When a (1 0 0)-oriented surface of monoclinic Ti2Mo3Si4 in P21/c (12.3 Å thick film) is calculated with DFT-LDA, the density of states within about 0.2 eV of the Fermi energy is 0.760 states/eV per atom.

When a substitutional Zn impurity at the Sb site (Zn_Sb) in a sheet of SbBO3 (1 in every 6 substituted) is calculated with HSE06 hybrid DFT (remark: doubtful), the ionisation energy is 6.99 eV.

We ran vdW-DF-cx on hexagonal close-packed Ru and found that its density of states within about 0.4 eV of the Fermi energy is 0.808 states/eV per atom.

When a substitutional Ga impurity at the Al site (Ga_Al) in rhombohedral V7Al in R-3m (1 in every 4 substituted) is calculated with GGA-PBEsol, the density of states within about 0.4 eV of the Fermi energy is 1.298 states/eV per atom.